{"compound": "stepped Pt(100) surface with a single Mn adatom at a close-packed step", "method": "RPBE", "remark": "the same calculation in r2SCAN+rVV10 missed its lab check on barriers", "hopping activation energy on the upper side of the step, on the terrace [eV]": 0.813, "Ea for hopping along the step foot [eV]": 0.547, "barrier for adatom descent by rolling over the step edge, from the upper-edge site [eV]": 0.865, "ES barrier for descent by hopping, E_saddle(step) − E_saddle(terrace) [eV]": 0.178, "descent saddle-point energy for the exchange mechanism, relative to the upper-edge adsorption site [eV]": 0.670, "excess energy of the exchange-descent transition state over the terrace-diffusion transition state [eV]": -0.018}
{"compound": "a single Fe adatom at a B step (with a triangular microfacet) of Rh(111)", "method": "RPBE", "remark": "the same calculation in r2SCAN+rVV10 missed its lab check on barriers", "hopping activation energy on the upper side of the step, on the terrace [eV]": 0.184, "Ea for hopping along the step foot [eV]": 0.407, "barrier for adatom descent by rolling over the step edge, from the upper-edge site [eV]": 0.602, "ES barrier for descent by hopping, E_saddle(step) − E_saddle(terrace) [eV]": 0.484, "descent saddle-point energy for the exchange mechanism, relative to the upper-edge adsorption site [eV]": 0.358, "excess energy of the exchange-descent transition state over the terrace-diffusion transition state [eV]": 0.240}
{"compound": "single ruthenium adatom at an A-type step, with its square microfacet, on Os(0001)", "method": "DFT (PBEsol)", "remark": "the same calculation in r2SCAN+rVV10 missed its lab check on barriers", "hopping activation energy on the upper side of the step, on the terrace [eV]": 0.780, "Ea for hopping along the step foot [eV]": 1.505, "barrier for adatom descent by rolling over the step edge, from the upper-edge site [eV]": 1.020, "ES barrier for descent by hopping, E_saddle(step) − E_saddle(terrace) [eV]": 0.033, "descent saddle-point energy for the exchange mechanism, relative to the upper-edge adsorption site [eV]": 1.192, "excess energy of the exchange-descent transition state over the terrace-diffusion transition state [eV]": 0.205}
{"compound": "single iron adatom at an A-type step, with its square microfacet, on Hf(0001)", "method": "DFT (PBEsol)", "remark": "the same calculation in r2SCAN+rVV10 missed its lab check on barriers; a lower route may have been missed; functionals disagree on its spin", "hopping activation energy on the upper side of the step, on the terrace [eV]": 0.366, "Ea for hopping along the step foot [eV]": 0.935}
{"compound": "single Mo adatom at an A step (with a square microfacet) of fcc Co(111)", "method": "RPBE", "remark": "the same calculation in r2SCAN+rVV10 missed its lab check on barriers; the adatom is metastable, as it's lower once it enters or rearranges the surface; functionals disagree on its spin", "hopping activation energy on the upper side of the step, on the terrace [eV]": 0.322, "Ea for hopping along the step foot [eV]": 0.243, "barrier for adatom descent by rolling over the step edge, from the upper-edge site [eV]": 0.799, "ES barrier for descent by hopping, E_saddle(step) − E_saddle(terrace) [eV]": 0.781, "descent saddle-point energy for the exchange mechanism, relative to the upper-edge adsorption site [eV]": 0.167, "excess energy of the exchange-descent transition state over the terrace-diffusion transition state [eV]": 0.150}
{"compound": "one adsorbed Al atom at a B-type step (triangular microfacet) of Al(111) with an alternating Al–Mg step edge", "method": "RPBE", "remark": "the same calculation in r2SCAN+rVV10 missed its lab check on barriers; the added element's arrangement is assumed", "hopping activation energy on the upper side of the step, on the terrace [eV]": 0.078, "Ea for hopping along the step foot [eV]": 0.464, "barrier for adatom descent by rolling over the step edge, from the upper-edge site [eV]": 0.621, "ES barrier for descent by hopping, E_saddle(step) − E_saddle(terrace) [eV]": 0.580, "descent saddle-point energy for the exchange mechanism, relative to the upper-edge adsorption site [eV]": 0.017, "excess energy of the exchange-descent transition state over the terrace-diffusion transition state [eV]": -0.025}
{"compound": "stepped Ag(100) surface with a single Zn adatom at a close-packed step", "method": "r²SCAN+rVV10", "remark": "this method missed its lab check on barriers", "hopping activation energy on the upper side of the step, on the terrace [eV]": 0.403, "Ea for hopping along the step foot [eV]": 0.329, "ES barrier for descent by hopping, E_saddle(step) − E_saddle(terrace) [eV]": 0.149, "descent saddle-point energy for the exchange mechanism, relative to the upper-edge adsorption site [eV]": 0.390, "excess energy of the exchange-descent transition state over the terrace-diffusion transition state [eV]": 0.074}
{"compound": "isolated Mn adatom at the B-type step (triangular microfacet) on Ir(111)", "method": "RPBE", "remark": "the same calculation in r2SCAN+rVV10 missed its lab check on barriers", "hopping activation energy on the upper side of the step, on the terrace [eV]": 0.172, "Ea for hopping along the step foot [eV]": 0.367, "barrier for adatom descent by rolling over the step edge, from the upper-edge site [eV]": 0.380, "ES barrier for descent by hopping, E_saddle(step) − E_saddle(terrace) [eV]": 0.241, "descent saddle-point energy for the exchange mechanism, relative to the upper-edge adsorption site [eV]": 0.899, "excess energy of the exchange-descent transition state over the terrace-diffusion transition state [eV]": 0.760}
{"compound": "stepped Au(100) surface with a single Sb adatom at a close-packed step", "method": "r²SCAN+rVV10", "remark": "this method missed its lab check on barriers", "hopping activation energy on the upper side of the step, on the terrace [eV]": 0.916, "Ea for hopping along the step foot [eV]": 0.457, "barrier for adatom descent by rolling over the step edge, from the upper-edge site [eV]": 1.159, "ES barrier for descent by hopping, E_saddle(step) − E_saddle(terrace) [eV]": 0.177, "descent saddle-point energy for the exchange mechanism, relative to the upper-edge adsorption site [eV]": 0.956, "excess energy of the exchange-descent transition state over the terrace-diffusion transition state [eV]": -0.026}
{"compound": "a single Cu adatom at an A step (with a square microfacet) of Zr(0001)", "method": "r²SCAN+rVV10", "remark": "this method missed its lab check on barriers; the slab's magnetism may be an artefact", "hopping activation energy on the upper side of the step, on the terrace [eV]": 0.072, "Ea for hopping along the step foot [eV]": 0.398, "barrier for adatom descent by rolling over the step edge, from the upper-edge site [eV]": 0.681, "ES barrier for descent by hopping, E_saddle(step) − E_saddle(terrace) [eV]": 0.682, "descent saddle-point energy for the exchange mechanism, relative to the upper-edge adsorption site [eV]": 0.351, "excess energy of the exchange-descent transition state over the terrace-diffusion transition state [eV]": 0.351}